Calculated properties

## amorphous HfO2 with 6.7×10¹⁴ OH/cm², reaction O-H* + HfI4 → O-HfI3* + HI at a full inhibitor layer of ethanol (bound by EtOH + OH* → C2H5O* + H2O; 5.9 per nm²), less one molecule per cell,, 1.19 nm² supercell, gas pressure 10 Pa
transition-state theory on ωB97M-V//r2SCAN+rVV10 results
remark: not checked against measurements; a lower path may exist; an unconfirmed saddle; one patch of a glass that a learned potential made; with estimated vibrations
log10 of the rate constant of the reaction from the adsorbed state in s⁻¹ (250 °C): -0.3

## NiAl (nickel monoaluminide) (Pm-3m, #221), Nb_Ni center
r2SCAN + defect scattering theory results
remark: not checked against measurements
residual resistivity in the dilute limit: 19.7 μΩ cm per at.%

## splitting of Al(CH2CHCH2)(CH3)* into Al(CH2CHCH2)* + CH3* on the mixed aluminum/iridium-terminated IrAl(110) surface
harmonic transition-state theory on r2SCAN+rVV10//rev-vdW-DF2 results
remark: the same calculation in rev-vdW-DF2 missed its lab check on barriers; the saddle has no imaginary mode on a rigid slab
log10 of the forward rate constant in s⁻¹ (200 °C): 1.1
log10 of the forward rate constant in s⁻¹ (300 °C): 3.1
log10 of the forward rate constant in s⁻¹ (400 °C): 4.5
log10 of the backward rate constant in s⁻¹ (300 °C, per site at unit coverages): 7.7

## the reaction SiH4* + Cl* → SiH3* + HCl* on Co/Si-terminated CoSi(100)
r2SCAN+rVV10//rev-vdW-DF2 results
remark: not checked against measurements; the slab's lower magnetic state isn't used
reaction energy (each species adsorbed separately): 0.58 eV

## interstitial Cl in amorphous InGaZnO4, mean over sites, Fermi level at the conduction band minimum, against ½Cl2
DFT-HSE06 results
remark: a learned potential made the glass; not checked against measurements
formation energy (charge -1): -0.68 eV

## O_i defect in amorphous In-Ga-Zn oxide, cation ratio In:Ga:Zn = 3:1:2, site that forms a peroxide in charge state 0, with one O bonded to Ga at 1.92 Å and Zn at 1.98 Å and the other to Ga at 2.02 and 2.09 Å
DD-PBE0 results
remark: a learned potential made the glass; not checked against measurements, and a related check on crystals missed; a single hole may be bound too weakly; one site in one model
effective correlation energy U: -1.67 eV

## amorphous Si3N4 film surface with NH2 and NH site densities of 4.3 and 4.3 nm⁻², respectively, reaction WF6 → WF5* + F* (opening one of the surface's Si-N bonds), A = 1.16 nm² per cell
rev-vdW-DF2//r2SCAN+rVV10 results
remark: not checked against measurements; its edge-sharing tetrahedra may be unusually reactive; one patch of a glass that a learned potential made; the slab has a lower form
reaction energy (from the separated reactants to the adsorbed products): -1.44 eV

## Ru (P63/mmc), Br migration by the interstitial mechanism, at the highest saddle for diffusion in three dimensions, Br next to 5 Ru, host Ru displaced off the lattice sites
DFT-r2SCAN results
vibrational energy ħω of Br in the fixed host (lower of two modes across the path): 32 meV
vibrational energy ħω of Br in the fixed host (higher of two modes across the path): 45 meV